Computed values

Compound  Space group  Method  Remark  Result
Hf3RhCo2  Cmmm  DFT (PBEsol)  -  volume 15.6 Å³ per atom
Sn6Se4S  C2  DFT (PBEsol)  doubtful: the cell and its end members may not have kept one structure  energy of mixing from Sn6S5 and Sn6Se5 in the C2/m structure -0.251 meV/atom